Q: What does r2SCAN+SOC give for tetragonal Co2 Cr1 Zn2 (I4/mmm)?
A: The Cr orbital moment for magnetization along the c axis is 0.003 μB and the Cr orbital moment for magnetization along the a axis is -0.003 μB.

Task: estimate the GW (G₀W₀@r2SCAN) result for monoclinic Ag1 Ga1 Se1 Te1 (Cc).
Answer: theoretical lowest direct bandgap 1.49 eV, theoretical band gap with SOC 1.40 eV and theoretical spin-orbit-corrected direct band-gap energy 1.40 eV

Task: estimate the r2SCAN meta-GGA result for recoil-free γ-ray resonance absorption by gold-197 in tetragonal Au2 Cu9 Pd1 (P4/mmm).
Answer: quadrupolar splitting for Au -0.11 mm/s

Task: estimate the r2SCAN meta-GGA result for orthorhombic Ni1 Pt3 (Pmm2).
Answer: mean net atomic charge of Ni from Bader analysis 0.52 e and mean net atomic charge of Pt from Bader analysis -0.17 e